DFT results

compound; symmetry; case; functional; zinc-67 nuclear quadrupole coupling constant (NQCC) [MHz]; spin-up minus spin-down electron count in the atom's Voronoi cell [electrons]
indium gallium zinc oxide InGaZnO4; No. 10; zinc-zinc pair (ZnGa–ZnGa), Ga and Zn ordered in rows, charge -1, spin 1/2, about Cs symmetry, nucleus: Zn with 4 O at 1.96 to 2.04 Å, part of the defect, 2.04 Å from the atom with the most spin, mean of 2 alike; PBEsol on HSE06 geometries; 10.2; 0.008